First-principles data

AsNbO4 (P-1), neutral Cu interstitial, 36-atom cell by HSE06+D3(BJ) => computed width of the largest electronic gap close to E_F 2.667 eV, computed HOMO-LUMO gap 0.176 eV, total spin moment m_s of the cell 1 μB, maximum site-projected spin moment 0.289 μB
(110)-oriented ordered NbW0.5Mo0.5 surface (Fm-3m), 4.5 Å thick by r2SCAN meta-GGA => average DOS within approximately ±0.2 eV of the Fermi level 1.428 states/eV per atom
Co2AuCu3Sn6 (P312), (11-20) surface, 7.0 Å film by HSE06 hybrid DFT (remark: doubtful: it includes the strain energy of another functional's geometry) => surface formation energy 0.97 J/m^2
(001)-oriented VP4 surface (C2/m), 4.9 Å thick by r2SCAN+rVV10 (remark: doubtful: it includes the strain energy of another functional's geometry) => surface formation energy 1.81 J/m^2
K3PtH5 (P4/mbm), platinum-site iron (Fe(Pt)), 1 in every 4 substituted by DFT (PBEsol) (remark: doubtful: the cell isn't fully relaxed) => substitutional energy 3.14 eV
BaIrSbO6 (P312) by PBEsol+SOC => maximum site-projected spin moment 0.808 μB, largest absolute orbital contribution to an atom's magnetic moment 0.172 μB
(110)-oriented In6P2As3Sb surface (P2/m), 10.3 Å thick by r2SCAN meta-GGA => surface formation energy 0.54 J/m^2
Sc4RuCu2Ga (R-3m), (10-10) surface, 6.6 Å film by DFT (PBEsol) => average DOS within approximately ±0.2 eV of the Fermi level 0.745 states/eV per atom
MgNi5, (010) film, ~11 Å thick, outermost Ni replaced by Pt by PBEsol+SOC => work function Φ 5.45 eV
Sc2MnS4 (C2/m), sulfur-site arsenic (As(S)) (4-fold site), 1 in every 16 substituted by HSE06 hybrid DFT (remark: doubtful: it includes the strain energy of another functional's geometry) => substitutional energy 3.25 eV
RbBrCl2 (R-3m), bromine-site iodine (I(Br)), 1 in every 12 substituted by r2SCAN meta-GGA => unit-cell parameter a 6.054 Å, lattice parameter c 11.72 Å, avg. dopant–NN distance (2 neighbors) 2.548 Å, per-atom volume change ΔV/V_0 0.888 %
Ba2ZrRuO6 (I4/mmm) by HSE06 hybrid DFT => average DOS within approximately ±0.4 eV of the Fermi level 0.011 states/eV per atom, maximum site-projected spin moment 1.292 μB
(10-10)-oriented SrAl surface (P63/mmc), 3.9 Å thick by HSE06 hybrid DFT => work function Φ 3.03 eV
CaWO4 (C2/c), calcium-site zirconium (Zr(Ca)), 1 in every 4 substituted by r2SCAN+D3(BJ) (remark: doubtful: the moment doesn't fit the electron count, so bands are partly filled on this k-mesh) => total spin moment m_s of the cell 1.261 μB, maximum site-projected spin moment 0.471 μB
Ba4BiSe2 (I41/amd), selenium-site sulfur (S(Se)), 1 in every 8 substituted by r2SCAN meta-GGA => unit-cell parameter a 10.65 Å, lattice parameter c 10.45 Å, avg. dopant–NN distance (6 neighbors) 3.222 Å, per-atom volume change ΔV/V_0 -0.707 %
(100)-oriented BaMg2AgGa surface (I4mm), 7.0 Å thick by DFT (PBEsol) => average nearest-neighbor distance 2.832 Å, film thickness measured between the outermost atomic centers 4.546 Å, shortest interatomic distance 2.557 Å
Zr6Sc2Si (Immm) by r2SCAN meta-GGA => E_form -0.14 eV/atom
Mg6LaSc (P4/mmm) by r2SCAN meta-GGA => unit-cell parameter a 5.158 Å, lattice parameter c 7.382 Å
NbV2Ir5 (Amm2) by revTPSS (remark: doubtful: it includes the strain energy of another functional's geometry) => E_mix (ref. V3Ir5 and Nb3Ir5, both Amm2) 9.443 meV/atom
Co3Cu2Al8 (Cmmm) by r2SCAN meta-GGA => E_form -0.33 eV/atom
InGaAs2 (Pmm2) by HSE06 hybrid DFT => computed width of the largest electronic gap close to E_F 0.694 eV, computed HOMO-LUMO gap 0.694 eV [expt.: Ga0.5In0.5As (alloy): band gap 0.8 eV (polycrystal, 100 K, direct, n = 5e16 to 2.5e18 cm-3, photoconductivity)]
ilmenite-type ZnSnO3, zinc-site phosphorus (P(Zn)), P doping level: 25% by r2SCAN meta-GGA (remark: doubtful: the result may have an error that comes from the set-up or the analysis) => avg. dopant–NN distance (6 neighbors) 2.585 Å
MgZr2As2 (P4/mbm), W substituting for Zr, 1 in 12 by DFT (PBEsol) => average DOS within approximately ±0.4 eV of the Fermi level 0.573 states/eV per atom
(001)-oriented HfGaAl surface (P4/nmm), 14.0 Å thick by HSE06 hybrid DFT (remark: doubtful: it includes the strain energy of another functional's geometry) => surface formation energy 1.62 J/m^2